Computed values

With OFR2, we obtain for orthorhombic Ba2Sr6Mg (Immm, No. 71) (remark: doubtful: it includes the strain energy of another functional's geometry) an energy of mixing from Ba8Mg and Sr8Mg in the I4/mmm structure of 7.511 meV/atom.
Calculations on Ba3Sr5Mg (Imm2) with OFR2 (remark: doubtful: it includes the strain energy of another functional's geometry) yield an energy of mixing from Ba8Mg and Sr8Mg in the I4/mmm structure of 9.250 meV/atom.